Computed values

NaAcOCl2 (P4/nmm) by r2SCAN shifted to the HSE06 gap => refractive index at 589 nm (across c) 1.79, refractive index at 589 nm (along c) 1.77
CuLaC (C2/m) by r²SCAN => field gradient Vzz (La) -11.6 ×10²¹ V/m², field gradient's asymmetry (La) 0.43, quadrupole coupling size (La) 57.9 MHz, highest NQR line (La) 12.2 MHz, field gradient Vzz (Cu) 5.63 ×10²¹ V/m², field gradient's asymmetry (Cu) 0.37
SnLaRbSe<sub>3</sub> (P2<sub>1</sub>/m) by r2SCAN+rVV10 => volume 35.0 Å³ per atom
elpasolite Cs2KScCl6 (Fm-3m) by r2SCAN+rVV10 => bulk modulus 23 GPa
Na2CeVCl8 (P2/m) by HSE06 => sizes of the largest moments within atomic spheres (V) 1.75 μB, sizes of the largest moments within atomic spheres (Ce) 0.98 μB
Sc<sub>5</sub>Te<sub>3</sub> (P6<sub>3</sub>/mcm) by HSE06 => computed band gap 0.00 eV
PdTi<sub>3</sub>C<sub>2</sub> (P6<sub>3</sub>/mmc) by r²SCAN => interband ε2 (3 eV) 16, interband ε2 (5 eV) 9.6
LaMgZn4 (P6/mmm) by r²SCAN => volume 19.8 Å³ per atom
ReScBaO<sub>6</sub> (P312) by HSE06 => computed band gap 3.61 eV
Al<sub>4</sub>Pt<sub>2</sub>Mn (R-3m) by r²SCAN => net moment 0.00 μB per atom
In<sub>3</sub>MgY<sub>2</sub> (Fmmm) by r²SCAN => field gradient Vzz (Mg) 1.65 ×10²¹ V/m², field gradient's asymmetry (Mg) 0.05, quadrupole coupling size (Mg) 7.95 MHz, highest NQR line (Mg) 2.38 MHz
PdCs<sub>2</sub>As<sub>2</sub> (Cmcm) by r2SCAN+rVV10 => electrons per atom (filled shells, As 4p) 3.9, band centre from the valence band top (filled shells, As 4p) -2.24 eV
NaCrGe2Cl8 (P-1) by r2SCAN+U+rVV10 => electron mass within layers 5.3 m_e, electron density of states mass 5.2 m_e, effective density of conduction states at 300 K 3e+20 per cm³, distance to the next conduction band of its spin 0.21 eV, distance to the conduction bottom of the other spin 1.12 eV, hole mass 2.9 m_e
FeCr<sub>2</sub>B<sub>2</sub> (Immm) by r²SCAN => unscreened plasma energy of free electrons 2.90 eV, least unscreened plasma energy over polarisations 2.61 eV, lowest plasmon 11.09 eV, sunlight absorbed by an opaque piece 43 %, daylight through a 10 nm film 17 %, width of hyperbolic range 0.00 eV
Cu<sub>2</sub>Pt<sub>7</sub>La<sub>3</sub> (R-3m) by r²SCAN => interband ε2 (3 eV) 15, interband ε2 (5 eV) 7.2
ClO<sub>2</sub> (Pbca) by r2SCAN+rVV10 => electrons per atom (filled shells, Cl 3p) 2.9, band centre from the valence band top (filled shells, Cl 3p) -7.02 eV, electrons per atom (filled shells, O 2p) 4.4, band centre from the valence band top (filled shells, O 2p) -4.30 eV
SnMg<sub>2</sub>Sc (P4/mmm) by r²SCAN => bulk modulus 61 GPa
Y6SiTe3S2 (C2/m) by r2SCAN+rVV10 => resistivity times mean free path along worst axis 51.0 ×10⁻¹⁶ Ω m²
Y<sub>4</sub>SiAs<sub>2</sub>Se (I-4m2) by r²SCAN => volume 24.6 Å³ per atom
BaLiCs<sub>2</sub>Br<sub>5</sub> (Cmc2<sub>1</sub>) by r2SCAN+rVV10 => mean electron mass 0.88 electron masses
Ga<sub>5</sub>Pd<sub>2</sub>Ba (Immm) by r²SCAN => elastic constant (C44) 34.0 GPa, elastic constant (C55) 31.2 GPa, elastic constant (C66) 48.2 GPa
UPd2Sn (Pnma) by r²SCAN => mean Bader basin volume (U) 20.9 Å³, mean Bader basin volume (Pd) 19.4 Å³, mean Bader basin volume (Sn) 21.6 Å³
PtScGe (Pnma) by r²SCAN => resistivity times mean free path along worst axis 29.3 ×10⁻¹⁶ Ω m²
Ti<sub>4</sub>Ge<sub>2</sub>CN (P-3m1) by r²SCAN => states at the Fermi level per eV per atom of its element (Ti 3d) 0.65, states at the Fermi level per eV per atom of its element (Ge 4s) 0.015, states at the Fermi level per eV per atom of its element (Ge 4p) 0.20, states at the Fermi level per eV per atom of its element (C 2p) 0.036, states at the Fermi level per eV per atom of its element (N 2p) 0.054
PdRhRuTa (Pmmm) by r²SCAN => permittivity at 633 nm (ε1) 12, permittivity at 633 nm (ε2) 45
RhZr<sub>3</sub>C (Cmcm) by r²SCAN (remark: metallic, and in good metals electrons carry most of the heat) => bulk over shear modulus 2.71, longitudinal sound speed 5.62 km/s, transverse sound speed 2.79 km/s, mean sound speed 3.13 km/s, Debye temperature 360 K, minimum lattice thermal conductivity 0.93 W/(m K)
ordered W<sub>0.5</sub>Mo<sub>0.5</sub>Se<sub>2</sub> (P-3m1) by r2SCAN+rVV10 shifted to the HSE06 gap => refractive index at 589 nm (across c) 4.73, refractive index at 589 nm (along c) 3.34
CrAuO<sub>2</sub> (R-3m) by HSE06 => computed least direct gap 2.79 eV, computed band gap with spin-orbit coupling 2.13 eV
Al<sub>2</sub>CuPt<sub>2</sub>MnTi<sub>2</sub> (P-4m2) by r²SCAN => energy of formation -0.74 eV per atom
CrTeSe (P3m1) by HSE06 => computed band gap 0.00 eV
SrAu<sub>2</sub>S<sub>4</sub>O<sub>16</sub> (C2/m) by r²SCAN => mean electron mass 20.00 electron masses
ZnRu<sub>2</sub>La<sub>3</sub> (P4/mmm) by r²SCAN => colour CIELAB (L*) 80, colour CIELAB (a*) 0.00, colour CIELAB (b*) 1, colour CIELAB (C*) 1